First-principles data

## MgO, substitutional Nb impurity at the Mg site, in its lowest form at each charge
r²SCAN results
remark: the supercell may bias an open shell's anisotropy; not checked against measurements
lower bound over defect orientations of the formation energy change per unit tensile biaxial strain in the (001) plane, charge +2, Fermi level at VBM: -146 meV/%
maximum dE_f/dε over defect orientations for biaxial tensile strain in the (001) plane, q = +2, EF at the VBM: -113 meV/%
strain derivative of the defect formation energy for uniaxial stress along [110] (tensile strain positive), charge state +2, EF at the VBM, minimum over defect orientations: -69 meV/%
maximum strain derivative of the defect formation energy over orientations, uniaxial tension along [110], charge state +2, Fermi level at the VBM: -54 meV/%

## indium gallium oxide (amorphous, 2 In per 1 Ga), O atom (bonded to 3 In at 1.99 to 2.08 Å), defect-free, quenched sample 1
r²SCAN results
remark: such values missed their lab check; a learned potential made the glass
NQCC C_Q for ¹⁷O: 5.08 MHz
quadrupolar asymmetry parameter ηQ: 0.20